Computed values

DFT (PBEsol) gives a Zn_Pd center (next to 12 Pd) in CoPd3 in P4/mmm (1/24 substitution) (remark: doubtful) a total spin magnetic moment of the cell of 22.75 Bohr magnetons. rMS-RPBEl predicts that Mn substituting for In in wolframite-type InVO4 in P2/c (1 in 4) has a total spin magnetic moment of the cell of 4 Bohr magnetons and a maximum local spin moment of 3.628 Bohr magnetons. PBEsol+SOC predicts that a Cl_S center (site 3 of 7) in P2S7 in P-1 (1/28 substitution) has a total spin magnetic moment of the cell of 1.009 Bohr magnetons, a maximum local spin moment of 0.356 Bohr magnetons and a magnitude of the largest atomic orbital magnetic moment of 0.001 Bohr magnetons. SOGGA11 predicts that a Nb_In center in InAs (indium(III) arsenide) (6.25% Nb doping) has a total spin magnetic moment of the cell of 1.926 Bohr magnetons and a maximum local spin moment of 1.003 Bohr magnetons. DFT (PBEsol) gives an Au_Cd center (site 2 of 3) in ordered Mg0.125Cd0.875O in P3m1 (1/21 substitution) (remark: doubtful: the moment doesn't fit the electron count, so bands are partly filled on this k-mesh) a total spin magnetic moment of the cell of 0.752 Bohr magnetons and a maximum local spin moment of 0.232 Bohr magnetons. DFT (r2SCAN) predicts that Ti substituting for Al in Ga3AlP3Sb in Amm2 (1 in 4) has a total spin magnetic moment of the cell of 1 Bohr magnetons and a maximum local spin moment of 0.756 Bohr magnetons. PBEsol+SOC predicts that Cr substituting for Zn in ZnTe in P6422 (1 in 12) has a total spin magnetic moment of the cell of 4.014 Bohr magnetons, a maximum local spin moment of 3.666 Bohr magnetons and a magnitude of the largest atomic orbital magnetic moment of 0.012 Bohr magnetons. LDA+U gives a Co_Rh center in InRhF6 in R-3 (1/4 substitution) a total spin magnetic moment of the cell of 4 Bohr magnetons and a maximum local spin moment of 3.027 Bohr magnetons. r²SCAN+D3(BJ)-ATM predicts that Sb substituting for Se in a sheet of Sn2S3Se (1 in 6) has a total spin magnetic moment of the cell of 1 Bohr magnetons and a maximum local spin moment of 0.346 Bohr magnetons. v2-sregTM predicts that a neutral Mn_i center in MnCr2S4 (manganese thiochromite) in P-1 (simulation box of 28 atoms) has a total spin magnetic moment of the cell of 2.978 Bohr magnetons and a maximum local spin moment of 3.910 Bohr magnetons. DFT (r2SCAN) gives a Mn_Fe center in cubic BaFeO3 (1/7 substitution) a total spin magnetic moment of the cell of 27 Bohr magnetons. SCAN+rVV10 predicts that a Nb_Ge center in GeS2 (germanium(IV) sulfide) in I-42d (1/10 substitution) has a total spin magnetic moment of the cell of 1 Bohr magnetons and a maximum local spin moment of 0.622 Bohr magnetons. r²SCAN+D3(BJ) gives a neutral Ba_i center in BaRhBiO6 in P312 (simulation box of 27 atoms) a total spin magnetic moment of the cell of 4 Bohr magnetons and a maximum local spin moment of 0.709 Bohr magnetons. HSE03 predicts that a neutral Vac_O center (site 2 of 3) in α-EuB3O6 (simulation box of 40 atoms) has a total spin magnetic moment of the cell of 26 Bohr magnetons and a maximum local spin moment of 6.518 Bohr magnetons. DFT (r2SCAN) predicts that a neutral Vac_Ni center (next to 6 Fe and 6 Ni) in Fe3PtNi4 in R-3m (simulation box of 32 atoms) (remark: doubtful) has a total spin magnetic moment of the cell of 48.28 Bohr magnetons. DFT (r2SCAN) gives Cd substituting for Tl in TlCuHfSe3 in Cmcm (25% Cd) a total spin magnetic moment of the cell of 1 Bohr magnetons and a maximum local spin moment of 0.315 Bohr magnetons.